Q: What does B2GP-PLYP-D3(BJ)//ωB97X-D3(BJ) give for the gas-phase ion-pair formation e⁻ + LuMe3 → LuMe2⁺ + CH3⁻ + e⁻ (remark: not checked against measurements)?
A: The 0 K thermochemical limit for the reaction is 8.72 eV.

Q: What does B2GP-PLYP-D3(BJ)//ωB97X-D3(BJ) give for the gas-phase dissociative electron attachment e⁻ + CrO2HEt → CrO2Et + H⁻ (remark: not checked against measurements; the double hybrid and the other functionals disagree; spin-contaminated)?
A: The 0 K thermochemical limit for the reaction is 2.95 eV.

Task: estimate the B2GP-PLYP-D3(BJ)//ωB97X-D3(BJ) result for the gas-phase dissociative ionization e⁻ + InMe2(CH2Ph) → InMe2⁺ + CH2Ph + 2 e⁻ (remark: not checked against measurements; spin-contaminated).
Answer: 0 K thermochemical limit for the reaction 8.19 eV

Q: What does ωB97M-V//ωB97X-D3(BJ) give for the gas-phase dissociative ionization e⁻ + Cu(acac)(N2) → Cu(N2) + acac⁺ (rearranged) + 2 e⁻ (acac: acetylacetonato) (remark: not checked against measurements; a ligand is only loosely held, with no true bond)?
A: The 0 K thermochemical limit for the reaction is 12.34 eV.

Q: What does ωB97M-V//ωB97X-D3(BJ) give for dissociative ionization of gas-phase ClO2F by electron impact to give ClOF⁺ + O + 2e⁻ (remark: not checked against measurements)?
A: The 0 K thermochemical limit for the reaction is 13.66 eV.

Task: estimate the B2GP-PLYP-D3(BJ)//ωB97X-D3(BJ) result for the gas-phase dissociative electron attachment e⁻ + InCl(OEt) → In(OEt) + Cl⁻ (remark: not checked against measurements).
Answer: 0 K thermochemical limit for the reaction -1.57 eV

Task: estimate the CCSD(T)//ωB97X-D3(BJ) result for the gas-phase DEA reaction PbOF2 + e⁻ → PbOF⁻ + F (remark: not checked against measurements).
Answer: 0 K thermochemical limit for the reaction -0.65 eV

Task: estimate the PBE0-D3(BJ)//ωB97X-D3(BJ) result for the gas-phase dissociative ionization e⁻ + SiH(NMe2)3 → Si(NMe2)3⁺ + H + 2 e⁻ (remark: not checked against measurements).
Answer: 0 K thermochemical limit for the reaction 8.77 eV

Task: estimate the PBE0-D3(BJ)//ωB97X-D3(BJ) result for the gas-phase dissociative electron attachment e⁻ + MeCpH → C6H7 (SMILES [CH2]C1=CC=CC1) + H⁻ (parent molecule: 1-methylcyclopentadiene) (remark: not checked against measurements).
Answer: 0 K thermochemical limit for the reaction 2.70 eV

Q: What does PBE0-D3(BJ)//ωB97X-D3(BJ) give for the dissociative attachment process e + MoHCl2 → H⁻ + MoCl2 in the gas phase (remark: not checked against measurements)?
A: The 0 K thermochemical limit for the reaction is 1.80 eV.

Task: estimate the B2GP-PLYP-D3(BJ)//ωB97X-D3(BJ) result for the gas-phase dissociative electron attachment e⁻ + W(C2H4)(CO)5 → W(C2H4)(CO)4⁻ + CO (remark: not checked against measurements).
Answer: 0 K thermochemical limit for the reaction -0.02 eV

Q: What does PBE0-D3(BJ)//ωB97X-D3(BJ) give for the reaction MoO2Cl(NH2)(g) + e⁻ → MoO2Cl(g) + NH2⁺(g) + 2e⁻ (remark: not checked against measurements)?
A: The 0 K thermochemical limit for the reaction is 14.98 eV.

Task: estimate the PBE0-D3(BJ)//ωB97X-D3(BJ) result for the gas-phase dissociative ionization e⁻ + Ti(NH2)3(NMe2) → Ti(NH2)2(NMe2) + NH2⁺ + 2 e⁻ (remark: not checked against measurements).
Answer: 0 K thermochemical limit for the reaction 14.66 eV

Q: What does PBE0-D3(BJ)//ωB97X-D3(BJ) give for the gas-phase ion-pair formation e⁻ + Sn(iPr)(NMe2)3 → Sn(NMe2)3⁻ + iPr⁺ + e⁻ (remark: not checked against measurements)?
A: The 0 K thermochemical limit for the reaction is 7.41 eV.

Q: What does CCSD(T)//ωB97X-D3(BJ) give for the gas-phase dissociative ionization e⁻ + AsH2(OSiMe3) → AsH2⁺ + OSiMe3 + 2 e⁻ (remark: not checked against measurements)?
A: The 0 K thermochemical limit for the reaction is 12.85 eV.

Task: estimate the ωB97M-V//ωB97X-D3(BJ) result for the gas-phase dissociative electron attachment e⁻ + PH2Et → PH2⁻ + C2H5 (remark: not checked against measurements).
Answer: 0 K thermochemical limit for the reaction 1.74 eV